SrMgF4 (Cmcm) was studied in PBE0, where its calculated band gap equals 9.3 eV.

Within DFT-HSE06, tetragonal AgGaS2 is found to have a magnetic moment of 0.0 μB per atom.

Within r2SCAN+rVV10, Tl2Sb2S (R-3m) is found to have a magnetic moment of 0.0 μB per atom.

Within DFT-r2SCAN, RuIrVO6 (P4_2nm) is found to have a lead of parallel spins over the best other order of 27 meV per magnetic atom.

CsMgScF6 (Imma) was studied in DFT-r2SCAN, where its magnetic moment equals 0.0 μB per atom.

TaF5 (I4/m) was studied in r2SCAN+rVV10, where its density equals 5.80 g/cm³ and its cohesive energy equals 5.55 eV/atom. Experiment gives TaF5 (monoclinic, C2/m) a density of 5.1 g/cm³.

Within r2SCAN+D3, GdSeI (Pmmn) is found to have a largest atomic moment of 6.99 μB, a magnetisation of 0.00 T and a lead of parallel spins over the best other order of -4 meV per magnetic atom.

BaMg2As2 (I4/mmm) was studied in HSEsol, where its calculated band gap equals 1.0 eV.

PBrF2 (Pnma) was studied in r2SCAN+D4, where its density equals 2.70 g/cm³ and its energy above competing phases equals 68 meV/atom.

YNiSi2 (Immm) was studied in DFT-r2SCAN, where its density equals 5.23 g/cm³, its energy above competing phases equals 91 meV/atom, its cohesive energy equals 5.31 eV/atom and its states at Fermi level equals 0.35 per eV per atom.

TiAs2S5 (C2/m) (no spin) was studied in vdW-DF-cx, where its volume equals 21 Å³ per atom.

Within DFT-PBE, K2ThO3 (Immm) is found to have a calculated band gap of 3.2 eV.